Computed values

orthorhombic NiPd3O6 (Pbam, orthorhombic), gap: HSE06, wavelength: 337, period: 93, width: 28, height: 138; r²SCAN+U with the gap of HSE06, with independent particles; n (film, λ = 337 nm) 3.09; film extinction coefficient at 337 nm 2.24